Task: estimate the PBEsol result for a neutral Cu-site vacancy in InCu₃O₂ (space group R-3m) (24-atom cell, chemical potentials of the pure elements).
Answer: formation enthalpy 0.13 eV

Q: What does PET-OMat-S (machine-learned potential) give for a neutral Si vacancy (next to 3 Ge and 1 Si) in Si4Ge3Sn (space group P3m1) (32-atom cell, from the pure elements)?
A: The formation enthalpy is 2.53 eV.

Q: What does PBE+D3(BJ) give for neutral antisite N on the P sublattice (site 2 of 3) in AlB₅N₃P₃ (space group Cm) (36-atom cell, chemical potentials of the pure elements)?
A: The formation enthalpy is -0.83 eV.

Task: estimate the PET-OMat-S (machine-learned potential) result for a neutral Mn vacancy in LiMn2InTe4 (space group I-42m) (32-atom cell, from the pure elements).
Answer: formation enthalpy 1.02 eV

Q: What does PBE give for a neutral Sn-site vacancy in a sheet of CdSnCl₆ (32-atom cell, chemical potentials of the pure elements)?
A: The formation enthalpy is 8.51 eV.

Q: What does PBE give for a neutral C interstitial defect in V₂H (space group I4₁/amd) (V-rich environment, 24 atoms per supercell) (remark: doubtful: it includes the strain energy of another functional's geometry)?
A: The formation enthalpy is -0.54 eV.

Q: What does PBEsol give for a neutral O-site vacancy (site 1 of 4) in ZrTiO₄ (space group P2₁/m) (24-atom cell, chemical potentials of the pure elements)?
A: The formation enthalpy is 6.26 eV.

Q: What does PBEsol give for a neutral Zn-site vacancy (12-fold site) in γ-Ir₂Zn₁₁ (Ir-rich environment, 26 atoms per supercell) (remark: doubtful)?
A: The formation enthalpy is 0.81 eV.